Within r2SCAN+rVV10+SOC, a Te dopant on a S site (Te_S) (site 2 of 2) in Y₈C₃NS₄ (R3̄m) (sublattice concentration 1/8) is found to have a D(E) averaged from about 0.4 eV below to about 0.4 eV above E_F of 0.149 states/eV per atom.
Within rVV10, ZrMo₃S₈ (P6̄m2) is found to have a D(E) averaged from about 0.4 eV below to about 0.4 eV above E_F of 0.153 states/eV per atom.
Within rVV10, V2IrRh5 (Amm2) is found to have a D(E) averaged from about 0.4 eV below to about 0.4 eV above E_F of 0.717 states/eV per atom.
Within LDA (VWN), a neutral Pt vacancy defect (v_Pt) in Ru₃PtGa₄ (R3̄m) (supercell size: 32 atoms) is found to have a D(E) averaged from about 0.4 eV below to about 0.4 eV above E_F of 0.473 states/eV per atom.
Within r2SCAN+D3(BJ)-ATM+SOC, a neutral Au vacancy defect (v_Au) in Ir₂AuZn₄ (Cmmm) (supercell size: 28 atoms) is found to have a D(E) averaged from about 0.4 eV below to about 0.4 eV above E_F of 0.323 states/eV per atom.
Within DFT-PBEsol, YGa2Sb (P4/mmm) is found to have a D(E) averaged from about 0.4 eV below to about 0.4 eV above E_F of 0.366 states/eV per atom.
Within DFT-r2SCAN, V₆RhGa (Pm3̄) is found to have a D(E) averaged from about 0.4 eV below to about 0.4 eV above E_F of 1.014 states/eV per atom.
Within TM, As substituting for N (site 5 of 7) in Ti7VCN7 (R3m) (14.3% As) is found to have a D(E) averaged from about 0.4 eV below to about 0.4 eV above E_F of 0.501 states/eV per atom.
CaPbCu₂As₂F₂ (Imma) was studied in DFT-HSE06, where its D(E) averaged from about 0.4 eV below to about 0.4 eV above E_F equals 0.300 states/eV per atom and its excess enthalpy over a mechanical mixture of P4/nmm CaCuAsF and P4/nmm PbCuAsF equals -3.579 meV atom⁻¹.
Within DFT-PBEsol, Al substituting for Sn in La4Ag3Sn (I4/mmm) (1 in 4) is found to have a D(E) averaged from about 0.4 eV below to about 0.4 eV above E_F of 1.036 states/eV per atom.
A La dopant on a Sc site (La_Sc) in Sc₃RhGa₃Si₂ (P31m) (sublattice concentration 1/9) was studied in HSE12, where its D(E) averaged from about 0.4 eV below to about 0.4 eV above E_F equals 0.214 states/eV per atom.
A Sb dopant on a Ge site (Sb_Ge) in Zr₄Ru₇Ge₆ (Im3̄m) (sublattice concentration 1/12) was studied in DFT-HSE06, where its D(E) averaged from about 0.4 eV below to about 0.4 eV above E_F equals 0.380 states/eV per atom.